When CrNi2Ir in I-4m2 is calculated with r2SCAN, the formation energy is -0.08 eV/atom.

When AlPd6Ba2Ge in C2/m, #12 is calculated with r2SCAN, the unscreened plasma energy of free electrons is 2.98 eV, the least unscreened plasma energy over polarisations is 2.53 eV, the sunlight absorbed by an opaque piece is 48 %, the daylight through a 10 nm film is 25 %, the width of hyperbolic range is 0.00 eV and the mean interband ε2 from 800 to 2500 nm is 23.

When barite-type RaSO4 is calculated with r2SCAN, the mean Bader charge (Ra) is 1.76 e, the mean Bader charge (S) is 4.06 e and the mean Bader charge (O) is -1.46 e.

We ran r2SCAN on the 121Sb Mössbauer parameters of Ni3Sb5Te in P2/m, #10 and found that its mean isomer shift against InSb is -1.16 mm/s.